Calculated properties

crystal & symmetry & system & theory & remark & result \\
\hline
ordered Zr$_{0.5}$Ti$_{0.5}$Te$_{2}$ & P2/m & ultrathin sheet, 2-layer & LDA & doubtful: the k-mesh, or the interpolation on it, may be too coarse & N(E) within ~0.2 eV of E$_{F}$ 0.349 states/eV per atom \\
Y$_{3}$Au$_{2}$ & P4/mbm & - & PBEsol & - & N(E) within ~0.2 eV of E$_{F}$ 1.234 states/eV per atom \\
TiSi2-type titanium digermanide(1 0 0) surface & - & 3.8 Å thick & PBEsol & - & N(E) within ~0.2 eV of E$_{F}$ 0.673 states/eV per atom \\
TiNbAl$_{6}$(0 1 0) surface & C2/m & 5.8 Å thick & PBE & - & N(E) within ~0.2 eV of E$_{F}$ 0.804 states/eV per atom \\
TiWSi4 & F222 & (110) surface, 4.0 Å film & optB86b-vdW & - & N(E) within ~0.2 eV of E$_{F}$ 0.585 states/eV per atom \\
TaTiB$_{2}$(10-10) surface & R-3m & 4.7 Å thick & AM05 & - & N(E) within ~0.2 eV of E$_{F}$ 0.606 states/eV per atom \\
CaHfPt$_{2}$(0 1 0) surface & Amm2 & 10.1 Å thick & PBEsol & - & N(E) within ~0.2 eV of E$_{F}$ 0.632 states/eV per atom \\
ZrNbSi$_{2}$(11-20) surface & R-3m & 3.7 Å thick & PBE & - & N(E) within ~0.2 eV of E$_{F}$ 0.566 states/eV per atom \\
LiPd & - & (11-20)-oriented slab, roughly 10 Å in thickness, outermost Li sites occupied by Cd & LDA & - & N(E) within ~0.2 eV of E$_{F}$ 0.368 states/eV per atom \\
Al & Fm-3m & (001) surface, 10.0 Å film & r²SCAN & - & N(E) within ~0.2 eV of E$_{F}$ 0.443 states/eV per atom \\
Ta$_{2}$NbRu$_{3}$(1 1 0) surface & P4/mmm & 6.5 Å thick & PBE & - & N(E) within ~0.2 eV of E$_{F}$ 0.768 states/eV per atom \\
ordered NbAs$_{0.5}$P$_{0.5}$ & Imm2 & - & WC & doubtful & N(E) within ~0.2 eV of E$_{F}$ 0.177 states/eV per atom; average Fermi velocity 3.093 10⁵ m/s \\
vulcanite CuTe & Pmmn & sheet, 1 layer & optB86b-vdW & - & N(E) within ~0.2 eV of E$_{F}$ 0.344 states/eV per atom \\
WC-type niobium(III) nitride(11-20) surface & - & 5.9 Å thick & PBEsol & - & N(E) within ~0.2 eV of E$_{F}$ 0.624 states/eV per atom \\
palladium diarsenide & I4/mmm & ultrathin sheet, 5-layer & LDA & doubtful & N(E) within ~0.2 eV of E$_{F}$ 0.417 states/eV per atom \\
CoVP$_{2}$(11-20) surface & P6$_{3}$/mmc & 8.2 Å thick & PBE & - & N(E) within ~0.2 eV of E$_{F}$ 0.743 states/eV per atom \\
NbSSe & P-3m1 & - & LDA & - & N(E) within ~0.2 eV of E$_{F}$ 0.892 states/eV per atom \\
Co$_{4}$Pd$_{3}$(1 0 0) surface & C2/m & 15.6 Å thick & PBEsol & - & N(E) within ~0.2 eV of E$_{F}$ 1.022 states/eV per atom; spin polarization around the Fermi energy -70.26 %; largest local spin magnetic moment μ$_{spin}$ 1.937 μ_B \\
NiCuAl$_{2}$(1 1 0) surface & P4/mmm & 8.3 Å thick & optB86b-vdW & - & N(E) within ~0.2 eV of E$_{F}$ 0.379 states/eV per atom \\
CaCO & - & (100) film, about 9 Å thick & PBEsol & - & N(E) within ~0.2 eV of E$_{F}$ 0.543 states/eV per atom \\
body-centered cubic molybdenum(0 0 1) surface & - & 11.0 Å thick & r2SCAN+rVV10 & - & N(E) within ~0.2 eV of E$_{F}$ 0.902 states/eV per atom \\
NbMoS$_{2}$Se$_{2}$ & Pm & ultrathin sheet, 2-layer & LDA & - & N(E) within ~0.2 eV of E$_{F}$ 0.458 states/eV per atom \\
MgCd3 & - & (111) film, about 10 Å thick, with Zn for the outermost Cd & PBEsol & doubtful & N(E) within ~0.2 eV of E$_{F}$ 0.482 states/eV per atom \\
ScAg & - & (110) film, about 7 Å thick, with Zn for the outermost Sc & PBE & - & N(E) within ~0.2 eV of E$_{F}$ 0.639 states/eV per atom \\